Simulation summary

r2SCAN+rVV10 with HSE06 band edges run on As2Te3 (100)/Ge (100) heterojunction finished: hole barrier from As2Te3 into Ge = -0.50 eV, electron barrier from Ge into As2Te3 = -0.51 eV
r2SCAN+rVV10 with HSE06 band edges run on Li2S (110)/MnSe (100) heterojunction finished: hole barrier from Li2S into MnSe = -1.60 eV, electron barrier from MnSe into Li2S = 0.52 eV
r2SCAN+rVV10 with HSE06 band edges run on P42/mbc SeO2(100) on Cmc21 Si2N2O(010) finished: hole barrier from SeO2 into Si2N2O = -0.72 eV, electron barrier from Si2N2O into SeO2 = -2.35 eV
r2SCAN+rVV10 with HSE06 band edges run on hexagonal CdSe (11-20)/GdTaO4 (010) heterojunction (remark: 4f levels left out) finished: hole barrier from CdSe into GdTaO4 = 2.50 eV, electron barrier from GdTaO4 into CdSe = -1.64 eV
r2SCAN+rVV10 with HSE06 band edges run on R-3c TeO3(11-20) on I4/mmm BaO2(110) finished: hole barrier from TeO3 into BaO2 = -0.82 eV, electron barrier from BaO2 into TeO3 = -1.53 eV
r2SCAN+rVV10 with HSE06 band edges run on PtP2 (100)/Pb2ZrTiO6 (110) [perovskite (100)] heterojunction finished: hole barrier from PtP2 into Pb2ZrTiO6 = 1.93 eV
r2SCAN+rVV10 with HSE06 band edges run on LiCl (100)/CdTe (110) heterojunction finished: hole barrier from LiCl into CdTe = -2.72 eV, electron barrier from CdTe into LiCl = 3.88 eV
r2SCAN+rVV10 with HSE06 band edges run on CuAlS2 (110)/BaMg2As2 (0001) heterojunction finished: hole barrier from CuAlS2 into BaMg2As2 = -0.41 eV, electron barrier from BaMg2As2 into CuAlS2 = 1.15 eV
r2SCAN+rVV10 with HSE06 band edges run on Ba2PbO4 (001)/Ca4P2O (001) heterojunction finished: hole barrier from Ba2PbO4 into Ca4P2O = -2.27 eV, electron barrier from Ca4P2O into Ba2PbO4 = -1.90 eV
r2SCAN+rVV10 with dielectric-dependent hybrid r2SCAN band edges run on CdSnP2 (100)/MgGeAs2 (001) heterojunction, coincidence cell 3 (remark: not checked against measurements) finished: hole barrier from CdSnP2 into MgGeAs2 = -0.08 eV, electron barrier from MgGeAs2 into CdSnP2 = -0.47 eV
r2SCAN+rVV10 with HSE06 band edges run on Lu2O3 (110)/Dy2O3 (110) heterojunction (remark: 4f levels left out) finished: hole barrier from Lu2O3 into Dy2O3 = 0.07 eV, electron barrier from Dy2O3 into Lu2O3 = 0.30 eV
r2SCAN+rVV10 with HSE06 band edges run on CdP2 (100)/Ca4Sb2O (001) heterojunction finished: hole barrier from CdP2 into Ca4Sb2O = -0.32 eV, electron barrier from Ca4Sb2O into CdP2 = 0.43 eV
r2SCAN+rVV10 with HSE06 band edges run on Y2SiO5 (11-1)/Al2Ge2O7 (100) heterojunction finished: hole barrier from Y2SiO5 into Al2Ge2O7 = 0.80 eV, electron barrier from Al2Ge2O7 into Y2SiO5 = 1.70 eV
r2SCAN+rVV10 with HSE06 band edges run on YScO3 (001)/Co3O4 (110) heterojunction finished: hole barrier from YScO3 into Co3O4 = -1.00 eV, electron barrier from Co3O4 into YScO3 = 2.11 eV
r2SCAN+rVV10 run on P-4m2 InGaP2(100) [zincblende (110)] on F-43m CuBr(110) (remark: not checked against measurements) finished: hole barrier from InGaP2 into CuBr = -0.47 eV, electron barrier from CuBr into InGaP2 = 0.05 eV
r2SCAN+rVV10 with dielectric-dependent hybrid r2SCAN band edges run on AgAlSe2 (101)/CdSnP2 (101) heterojunction (remark: this method missed its lab check) finished: hole barrier from AgAlSe2 into CdSnP2 = -0.57 eV, electron barrier from CdSnP2 into AgAlSe2 = 0.92 eV
r2SCAN+rVV10 with HSE06 band edges run on P4/nmm LaSF(001) on Fd-3m ZnFe2O4(100) finished: hole barrier from LaSF into ZnFe2O4 = -0.09 eV, electron barrier from ZnFe2O4 into LaSF = -0.62 eV
r2SCAN+rVV10 run on Ge (110)/Si3Ge (112) [diamond structure (110)] heterojunction (remark: not checked against measurements) finished: hole barrier from Ge into Si3Ge = 0.52 eV, electron barrier from Si3Ge into Ge = 0.43 eV
r2SCAN+rVV10 with HSE06 band edges run on I4/mmm Sr4P2O(001) on I-42d CuBSe2(101) finished: hole barrier from Sr4P2O into CuBSe2 = 0.58 eV, electron barrier from CuBSe2 into Sr4P2O = 0.14 eV
r2SCAN+rVV10 with HSE06 band edges run on InGaP2 (100) [zincblende (110)]/ZnGeAs2 (110) heterojunction (remark: not checked against measurements) finished: hole barrier from InGaP2 into ZnGeAs2 = -0.47 eV, electron barrier from ZnGeAs2 into InGaP2 = 0.29 eV
r2SCAN+rVV10 with HSE06 band edges run on F-43m InSb(110) on P31c Si3N4(10-10) finished: hole barrier from InSb into Si3N4 = 1.98 eV, electron barrier from Si3N4 into InSb = -4.08 eV
r2SCAN+rVV10 with HSE06 band edges run on P-3m1 ZrS2(0001) on P3121 Se(10-10) finished: hole barrier from ZrS2 into Se = -1.35 eV, electron barrier from Se into ZrS2 = -1.25 eV
r2SCAN+rVV10 with HSE06 band edges run on Bi2Al4O9 (001)/As2Te3 (001) heterojunction finished: hole barrier from Bi2Al4O9 into As2Te3 = -2.05 eV, electron barrier from As2Te3 into Bi2Al4O9 = 1.14 eV
r2SCAN+rVV10 with HSE06 band edges run on Ga2AsP (112) [zincblende (110)]/ZnTe (110) heterojunction finished: hole barrier from Ga2AsP into ZnTe = 0.18 eV, electron barrier from ZnTe into Ga2AsP = -0.09 eV
r2SCAN+rVV10 with HSE06 band edges run on NiO (100)/PbS (100) heterojunction finished: hole barrier from NiO into PbS = -0.93 eV
r2SCAN+rVV10 with HSE06 band edges run on MgO (100)/CuNbO3 (110) heterojunction finished: hole barrier from MgO into CuNbO3 = -1.28 eV, electron barrier from CuNbO3 into MgO = 3.17 eV
r2SCAN+rVV10 with HSE06 band edges run on HfSe2 (0001)/hexagonal GaN (0001)A heterojunction finished: hole barrier from HfSe2 into GaN = 2.58 eV, electron barrier from GaN into HfSe2 = 0.38 eV
r2SCAN+rVV10 with HSE06 band edges run on cubic C (111)/BaSnF6 (11-20) heterojunction finished: hole barrier from C into BaSnF6 = 4.31 eV, electron barrier from BaSnF6 into C = 1.86 eV
r2SCAN+rVV10 with HSE06 band edges run on Cu2O (110)/KPrS2 (10-14) heterojunction (remark: 4f levels left out) finished: hole barrier from Cu2O into KPrS2 = 0.82 eV, electron barrier from KPrS2 into Cu2O = -0.30 eV
r2SCAN+rVV10 with HSE06 band edges run on MgBr2 (0001)/orthorhombic BaTiO3 (100) heterojunction finished: hole barrier from MgBr2 into BaTiO3 = -0.62 eV, electron barrier from BaTiO3 into MgBr2 = 1.33 eV
r2SCAN+rVV10 with dielectric-dependent hybrid r2SCAN band edges run on InGaAs2 (001) [zincblende (100)]/cubic CdSe (100) heterojunction, coincidence cell 4 (remark: not checked against measurements) finished: hole barrier from InGaAs2 into CdSe = 0.81 eV, electron barrier from CdSe into InGaAs2 = -0.36 eV
r2SCAN+rVV10 with dielectric-dependent hybrid r2SCAN band edges run on cubic CuI (110)/CuInTe2 (110) heterojunction (remark: not checked against measurements) finished: hole barrier from CuI into CuInTe2 = -0.66 eV, electron barrier from CuInTe2 into CuI = 1.50 eV